First-principles data

At the rev-vdW-DF2//r²SCAN+rVV10 level, Rh(100) slab, initially bare, with I surface coverage of 13.9 atoms per square nanometre (1.15 nm² surface cell) (remark: a rebuilt layer, which a real surface needn't reach; r2SCAN+rVV10 missed its lab check on level shifts; r2SCAN+rVV10's magnetism here may be an artefact) shows a work function of 5.94 eV and a work function change relative to the unmodified surface of 0.56 eV.